DFT results

In$_{2}$VAsO$_{8}$ (I$\bar{4}$) by AM05 => E$_{f}$ -1.6 eV atom⁻¹
ordered In$_{2}$SSe$_{1.5}$Te$_{0.5}$ (Pm) by r2SCAN+D3(BJ) => E$_{f}$ -0.6 eV atom⁻¹
RuCo3Rh (R3m) by GGA-PBEsol => E$_{f}$ 0.1 eV atom⁻¹
LaCuSb (P6$_{3}$/mmc) by r²SCAN => E$_{f}$ -0.9 eV atom⁻¹